With DFT (PBE), we obtain for KLiTa2O6 (Cmmm) a shear modulus (Hill average) of 105.2 GPa, a Young's modulus (Hill average) of 254.0 GPa, a Poisson's ratio (Hill average) of 0.207, a longitudinal speed of sound in a polycrystal of 6.576 km/s and a transverse speed of sound in a polycrystal of 3.999 km/s.
Calculations on Li2MnO2F (Cc) with r2SCAN meta-GGA yield a net moment of 0.67 μB/atom.